TaS2 (P-3m1), cell parameters taken from TaSe2 by r2SCAN meta-GGA -> density of states within about 0.2 eV of the Fermi level 0.613 states/eV per atom, mean Fermi velocity 4.747 10⁵ m/s